- Ru2Ir9Co (P4/mmm), point defect Rh(Co), 1 in 4: r2SCAN meta-GGA (remark: doubtful) net spin magnetization integrated over the cell 5.675 Bohr magnetons, highest spin magnetic moment among all atomic sites 1.957 Bohr magnetons
- InGa3Te3Se (P3m1), Bi substituting for Se, 1 in 4: r²SCAN+rVV10 (remark: doubtful: the moment doesn't fit the electron count, so bands are partly filled on this k-mesh) calculated largest gap near EF 0.282 eV, calculated HOMO-LUMO gap 0.000 eV
- AuO (C2/c), point defect V(O) (q = 0), 32-atom cell, O-rich: MACE-MPA-0 (machine-learned potential) defect formation energy 1.49 eV
- LaMn2BSi2 (P4/mmm), point defect C(B), 1 in 4: DFT-LDA (remark: doubtful: it includes the strain energy of another functional's geometry) energy of substitution 0.35 eV
- SrAsH (R3m), point defect O(i) (q = 0), 48-atom cell: evGW@r²SCAN calculated largest gap near EF 1.924 eV, calculated HOMO-LUMO gap 1.924 eV
- LiO2 (Pbca): HSE12s calculated band gap 2.10 eV
- BaSrZnP2 (Cmc21): DFT-LDA hole eff. mass (directional harmonic avg.) 0.300 m_0
- zinc blende CdSe (F-43m): DFT-LDA hole eff. mass (directional harmonic avg.) 0.102 m_0 [lab value: CdSe (P63mc): hole mass = 0.6 m_e (density-of-states)]
- Co3Si (Cmcm), (0 1 0) face, 7.3 Å film: r2SCAN meta-GGA average DOS within approximately ±0.2 eV of the Fermi level 0.723 states/eV per atom, spin polarization near the Fermi level -52.74 %, highest spin magnetic moment among all atomic sites 1.949 Bohr magnetons
- ScPd5Ag2 (I4/mmm), (1 0 0) face, 6.0 Å film: DFT (PBEsol) work function φ 4.57 eV
- Co4CuSe8 (F-43m), (001) surface, 9.8 Å film: vdW-DF3-opt2 calculated band gap 0.00 eV
- SrAgAl2Si (Imm2), (100) surface, 8.4 Å film: r²SCAN+SOC surface energy σ 1.03 J m⁻²
- YRh3B2 (P6/mmm), point defect Ga(B), 1 in 12: HSE06 hybrid DFT average DOS within approximately ±0.4 eV of the Fermi level 0.295 states/eV per atom
- Ir2B3 (P63/mmc): PET-OMat-S (machine-learned potential) (remark: without LO-TO splitting) highest phonon wavenumber at q = 0 (without LO–TO splitting) 638 cm^-1
- Pt5NiCu4 (P4/mmm): DFT (PBEsol) polycrystalline shear wave velocity 2.163 km s⁻¹, elastic-constant Debye temperature TD 306.5 K
- PdAu2In (I-4m2): r²SCAN-L average DOS within approximately ±0.4 eV of the Fermi level 0.344 states/eV per atom
- Pb4F7I (Cmcm), point defect V(F) (q = 0) (11-fold site), 24-atom cell: optB88-vdW net spin magnetization integrated over the cell 0.988 Bohr magnetons, highest spin magnetic moment among all atomic sites 0.190 Bohr magnetons
- Zr6CO2 (P-31m), (10-10) face, 19.5 Å film: r²SCAN+rVV10 (remark: doubtful: it includes the strain energy of another functional's geometry) surface energy σ 1.89 J m⁻²
- ordered CaGa1.5Al0.5, (010) slab, about 9 Å thick (on the ordered crystal's own axes), with Zn for the outermost Al: DFT (PBEsol) work function φ 3.76 eV
- Mn2ZnGa (Fm-3m), (1 1 0) face, 8.3 Å film: PET-OMat-S (machine-learned potential) surface energy σ 1.30 J m⁻²
- UIr2Si2 (I4/mmm): SOGGA11 average DOS within approximately ±0.4 eV of the Fermi level 1.312 states/eV per atom, highest spin magnetic moment among all atomic sites 1.599 Bohr magnetons [lab value: UIr2Si2 (CaBe2Ge2 type, P4/nmm): ordered moment = 0.1 μB (for U, neutron diffraction)]
- ZrNi2In5 (I4/mmm): r2SCAN meta-GGA ΔEf -0.23 eV per atom
- TiTaSi (P31m), Ge substituting for Si (6-fold site), 1 in 9: DFT (PBEsol) energy of substitution 0.42 eV
- Fe5GaP (P4/mmm): r2SCAN meta-GGA average DOS within approximately ±0.4 eV of the Fermi level 0.566 states/eV per atom, spin polarization near the Fermi level -17.02 %, highest spin magnetic moment among all atomic sites 2.592 Bohr magnetons